| formula | symmetry | system | functional | remark | substitution energy [eV] |
|---|---|---|---|---|---|
| cubic Ag7Al | #225 | Al-site Ge, 1 in 4 | r2SCAN | - | 0.71 |
| monoclinic La2YLuO6 | #14 | Lu-site Hf, 1 in 4 | SevenNet-l3i5 (machine-learned potential) | - | 0.70 |
| tetragonal Ta4FeP | #124 | Ta-site Nb, 1 in 16 | r2SCAN | - | 0.03 |
| rhombohedral Hf3Zr4TiN8 | #166 | N-site O (next to 3 Hf and 3 Zr), 1 in 16 | HSE06 | doubtful: it includes the strain energy of another functional's geometry | -1.06 |